Calculations on L12 TiCo3 (Pm-3m) with PBEsol (remark: doubtful: the run may have ended in a false, metastable or unconverged electronic or spin state) yield a largest atomic spin magnetic moment of 0.948 Bohr magnetons.
With HSE06, we obtain for AgScPbO4 (silver scandium lead oxide) (I-4) an electron band mass of 0.65 m0.
With PBEsol, we obtain for Ta3MoN4 (tantalum molybdenum nitride) (P-6m2) an intrinsic resistivity at 300 K of 27 μΩ cm.
Calculations on AuGeTe4 (C2/m) with PBEsol yield a min. optical phonon freq. at Γ (imag. as negative) of 37.14 1/cm.